Compound  Case  Method  Remark  ΔE relative to on-surface N [eV]
subsurface interstitial N under the stepped Rh(211) surface  the most weakly bound atom of an adsorbed layer of 5.6 N atoms/nm² (4 per cell), with the others left on the surface, most stable site up to 2.15 Å deep  RPBE on rescaled rev-vdW-DF2 geometries  the same calculation in rev-vdW-DF2 missed its lab check on pure metals; reference state: metastable, as a structure with two adatoms bonded lies lower  0.73